Calculated properties

formula	space group	system	theory	remark	result
Pb<sub>2</sub>HfTiO<sub>6</sub>	Pmm2, #25	-	DFT-PBEsol	-	lattice parameter a 4.015 angstrom; unit cell dimension b 7.935 angstrom; lattice constant c 4.179 angstrom; mass density 9.190 g/cc; average nearest-neighbor distance 2.042 angstrom; shortest bond length from Ti to its first coordination sphere 1.774 angstrom
Mn6CoHgO12	R-3	-	PBE+U	-	net magnetic moment μ 1.25 μB/atom
SrCaBr4	P4/nmm	-	r2SCAN+rVV10	-	calculated bandgap energy 3.58 eV
PtAu	P-6m2, #187	-	DFT (LDA)	doubtful: it includes the strain energy of another functional's geometry	relative energy E<sub>rel</sub> (reference: Pm structure) -5.27 meV per atom
ZrCuSiAs	P4/nmm, #129	-	PBE+SOC	-	density of states within about 0.2 eV of the Fermi energy 0.186 states/eV per atom
Mn<sub>2</sub>STe	R-3m, #166	-	PET-OMat-S (machine-learned potential)	not the ground state	average volume per atom 19.1 Å^3/atom
SmMn2Si2	I4/mmm	-2% biaxial strain in the (001) plane	MACE-MPA-0 (machine-learned potential)	-	average volume per atom 15.9 Å^3/atom
ZrCo<sub>2</sub>	Fd-3m, #227	-	WC	-	density of states within about 0.2 eV of the Fermi energy 1.225 states/eV per atom
Ti<sub>3</sub>NbSi<sub>2</sub>Ge<sub>2</sub>	Pmmm, #47	at 4 GPa	DFT-r2SCAN	-	average volume per atom 15.1 Å^3/atom
In<sub>3</sub>FeO<sub>6</sub>	Pc, #7	-	PBE+U	-	largest single-site spin moment (m<sub>max</sub>) 4.290 μ_B
ideal β-cristobalite SiO<sub>2</sub>	-	-1.2% uniaxial strain along [111]	PET-OMAD-S+D3(BJ) (machine-learned potential)	-	lowest zone-centre optic mode frequency (negative when imaginary) -111.1 cm^-1
Ba<sub>10</sub>InAl<sub>10</sub>Bi	Pmm2, #25	+1.6% biaxial strain in the (001) plane	DFT-r2SCAN	-	density of states within about 0.4 eV of the Fermi energy 0.453 states/eV per atom; E<sub>strained</sub> − E<sub>unstrained</sub> 3.574 meV per atom; average in-plane stress (tensile positive) 1.040 GPa
ReSeTe	P-3m1	-	r2SCAN+rVV10	doubtful: it includes the strain energy of another functional's geometry	heat of formation 0.05 eV per atom
SnSSe	P-6m2, #187	on the lattice of WSSe	PBE+D3(BJ)	-	density of states within about 0.2 eV of the Fermi energy 0.454 states/eV per atom
Mg4P2Se	P4/mmm	-	DFT (LDA)	-	average volume per atom 20.6 Å^3/atom
Mn2SnTiO6	R3	-	LAK	-	largest single-site spin moment (m<sub>max</sub>) 4.423 μ_B